With r²SCAN+rVV10, we obtain for Li2PdGe (F-43m, no. 216) a magnetization M of 0.0 μ_B/atom.
With r²SCAN+U, we obtain for Li4CoF7 (P1) a theoretical density of 3.04 g/cc and a decomposition energy (negative if stable) of 32 meV/atom.
Calculations on Bi2Ti4O11 (C2/m) with hybrid DFT (HSE06) yield a computed bandgap of 3.6 eV. In experiments on Bi2Ti4O11 (monoclinic, C2/c), the optical gap is 3.24 eV (powder, UV-Vis diffuse reflectance).
Calculations on RbTl2NbO4(010) surface (Imm2, no. 44) with DFT (r2SCAN) yield a surface energy γ of 0.3 J/m2.
Calculations on NaAgGa2O4 (P21) with DFT (r2SCAN) yield a computed smallest direct gap of 1.53 eV.
With DFT (r2SCAN), we obtain for the (101) surface of CsNbS5 (P21/c) a surface energy γ of 0.2 J/m2.
Calculations on TiNiGa (P-62m, no. 189) with DFT (PBEsol) yield a ΔH_f of -0.6 eV per atom.
With r²SCAN+D4, we obtain for GeCl (R-3m, no. 166) a compression modulus of 18 GPa.
Calculations on GeSi7 (P-43m) with DFT (r2SCAN) yield a lattice thermal conductivity along the most conductive direction at 300 K (BTE, r2SCAN) of 68.61 W/mK and a lattice thermal conductivity enhancement on isotopic purification at 300 K (r2SCAN) of 11.4 %.
Calculations on Sc2SiSe (Cmcm, no. 63) with r²SCAN+rVV10 yield a V/N of 19 Å^3/atom.
With HSE06+D3, we obtain for diantimony trioxide (P212121, no. 19) a computed bandgap of 3.2 eV. Experiment gives Sb2O3 (phase not stated) a band gap of 4.2 eV.
With r²SCAN+rVV10, we obtain for Hg2Cd2ZnSe5 (I-4m2, no. 119) a theoretical density of 6.60 g/cc, a decomposition energy (negative if stable) of 23 meV/atom and an E_coh of 2.47 eV per atom.
With DFT (r2SCAN), we obtain for Pd13Te3(100) surface (Fd-3m, no. 227) (remark: perhaps lowered by a distortion) a surface energy γ of 1.2 J/m2.
Calculations on SrP3 (C2/m, no. 12) with DFT (r2SCAN) yield an a-axis lattice thermal conductivity at 300 K (r2SCAN, phonon BTE) of 2.43 W/mK, a b-axis lattice thermal conductivity at 300 K from the Boltzmann transport equation with r2SCAN of 2.78 W/mK, a c-axis phonon thermal conductivity κ_ph at T = 300 K (Boltzmann transport equation, r²SCAN meta-GGA) of 2.90 W/mK, a phonon mean free path at 50% cumulative lattice thermal conductivity at 300 K (BTE, r2SCAN) of 35.8 nm, a Tr(κ_L)/3 of the isotopically pure material at 300 K (BTE, r2SCAN functional) of 2.77 W/mK and a proportion of heat-carrying phonon scattering due to four-phonon interactions in an r2SCAN BTE calculation at 300 K of 9.4 %.
With DFT (r2SCAN), we obtain for Ba3Y2O6 (I4/mmm) a compression modulus of 91 GPa.
Calculations on Fe5(PO4)4 (P-1, no. 2) with r²SCAN+U yield a frequency of the lowest-lying optical mode of 84 1/cm.